Computed values

Within LDA, a sheet of MoSe2 (on the lattice of MoS2) (remark: without LO-TO splitting) is found to have a highest zone-center phonon of 368 cm-1. Within PET-OMat-S (machine-learned potential), TlVCGe (space group #160) (remark: without LO-TO splitting) is found to have a highest zone-center phonon of 776 cm-1. GaAl2P2N (space group #44) was studied in vdW-DF (remark: without LO-TO splitting), where its highest zone-center phonon equals 503 cm-1. Mg2AsF (space group #160) was studied in PET-MAD-S 1.6 (machine-learned potential) (remark: without LO-TO splitting), where its highest zone-center phonon equals 416 cm-1. TiSi2O6 (space group #5) (+2% biaxial strain in the (100) plane) was studied in r²SCAN (remark: without LO-TO splitting), where its highest zone-center phonon equals 1123 cm-1. BaSrTi2O6 (space group #225) was studied in rigid-ion Morse (force field) (remark: without LO-TO splitting), where its highest zone-center phonon equals 812 cm-1. delta-WN (at 16 GPa) was studied in r²SCAN (remark: without LO-TO splitting), where its highest zone-center phonon equals 530 cm-1. Within PBEsol, TiSiC2 (space group #156) (-1.5% biaxial strain in the (0001) plane) (remark: without LO-TO splitting) is found to have a highest zone-center phonon of 819 cm-1. Within PBEsol, a sheet of WMoSe4 (+3% biaxial strain in its plane) (remark: without LO-TO splitting) is found to have a highest zone-center phonon of 333 cm-1. Ti2MnFe (space group #123) (+1.5% biaxial strain in the (001) plane) was studied in PBE (remark: without LO-TO splitting), where its highest zone-center phonon equals 343 cm-1. Al3NP2 (space group P3m1) (-1.5% biaxial strain in the (0001) plane) was studied in r²SCAN (remark: without LO-TO splitting), where its highest zone-center phonon equals 694 cm-1. Rb3AuO2 (space group #167) was studied in MACE-MPA-0+D3(BJ) (machine-learned potential) (remark: without LO-TO splitting), where its highest zone-center phonon equals 487 cm-1. Within PET-OMat-S (machine-learned potential), PbMoCSn (space group #156) (remark: without LO-TO splitting) is found to have a highest zone-center phonon of 762 cm-1. Within PBEsol, Ba2ZrSnO6 (space group #123) (remark: without LO-TO splitting) is found to have a highest zone-center phonon of 705 cm-1. WGe2 (space group #139) was studied in r²SCAN (remark: without LO-TO splitting), where its highest zone-center phonon equals 274 cm-1. Within GFN1-xTB (tight binding), ZrPtSe4 (space group P-3m1) (remark: doubtful: it relaxed to a cell whose proportions differ from the given one's by over 8%; without LO-TO splitting) is found to have a highest zone-center phonon of 219 cm-1.